low-density non-crystalline InGaZnO<sub>4</sub> (mass density 5.53 g/cm³), O atom (bonded to 1 In, 1 Ga and 1 Zn; 2.67 Å from the defect) at an O vacancy (charge 0; the missing O was bonded to 1 In, 1 Ga and 2 Zn; nearest metals Ga at 1.6 Å, Zn at 1.8 Å, In at 2.2 Å, Zn at 2.6 Å and Ga at 3.5 Å)
functional: r²SCAN
remark: such values missed their lab check; a learned potential made the glass; the sign means little, as η is near 1
NQCC C_Q for ¹⁷O: 5.64 MHz
EFG asymmetry parameter η: 0.98